Simulation summary

Au5In [P4/mmm, no. 123] by hybrid DFT (HSE06) -> density of states N(E) averaged over approximately EF ± 0.2 eV 0.246 states/eV per atom, total-energy difference E − E_R32 49.20 meV atom⁻¹
UCr2 [Fd-3m, no. 227] by optPBE-vdW -> density of states N(E) averaged over approximately EF ± 0.2 eV 1.763 states/eV per atom
tin sesquiselenide (Sn2Se3) [R-3m, no. 166] by r²SCAN+rVV10 -> density of states N(E) averaged over approximately EF ± 0.2 eV 0.342 states/eV per atom
WRu3 [Imm2] by DFT (r2SCAN) -> density of states N(E) averaged over approximately EF ± 0.2 eV 0.788 states/eV per atom, average electron speed at the Fermi level 4.959 10⁵ m/s
MoCr3Al2C2 [P3m1, no. 156], +1% biaxial strain in the (10-10) plane by r²SCAN+SOC -> density of states N(E) averaged over approximately EF ± 0.2 eV 0.704 states/eV per atom
TiIr2Al5 [I4/mmm, no. 139] by BEEF-vdW -> density of states N(E) averaged over approximately EF ± 0.2 eV 0.433 states/eV per atom
V2Rh3 [I4/mmm, no. 139] by DFT (LDA) -> density of states N(E) averaged over approximately EF ± 0.2 eV 1.250 states/eV per atom
TaPt2Al5 [I4/mmm, no. 139], on the lattice of TaNi2Al5 by SCAN+rVV10 -> density of states N(E) averaged over approximately EF ± 0.2 eV 0.380 states/eV per atom
V5Ir [Cmmm] by vdW-DF-C09 -> density of states N(E) averaged over approximately EF ± 0.2 eV 0.785 states/eV per atom
RhPt3 [Pmmn, no. 59] by PBEsol+SOC -> density of states N(E) averaged over approximately EF ± 0.2 eV 1.755 states/eV per atom
LaPt3 [Pm-3m, no. 221] by hybrid DFT (HSE06) -> density of states N(E) averaged over approximately EF ± 0.2 eV 0.353 states/eV per atom, average electron speed at the Fermi level 6.963 10⁵ m/s
PdNiSi [P4/nmm, no. 129] by hybrid DFT (HSE06) -> density of states N(E) averaged over approximately EF ± 0.2 eV 0.102 states/eV per atom
La2Cu2Au3 [C2/m, no. 12], at 2 GPa by WC -> density of states N(E) averaged over approximately EF ± 0.2 eV 0.595 states/eV per atom
Co3AlCu2 [Amm2] by hybrid DFT (HSE06) -> density of states N(E) averaged over approximately EF ± 0.2 eV 0.343 states/eV per atom, spin polarization P close to the Fermi level -27.12 %, maximum local spin moment 1.927 μB
Sc4O [Cmce, no. 64], +2.4% shear strain between [001] and [010] by DFT (r2SCAN) -> density of states N(E) averaged over approximately EF ± 0.2 eV 1.576 states/eV per atom, elastic strain energy 1.220 meV atom⁻¹, shear stress 0.883 GPa
β-dichromium nitride [P-31m, no. 162], +3% uniaxial strain along [1-100] by DFT (r2SCAN) -> density of states N(E) averaged over approximately EF ± 0.2 eV 0.982 states/eV per atom, elastic strain energy 8.572 meV atom⁻¹, σ_uniaxial (tensile > 0) 9.954 GPa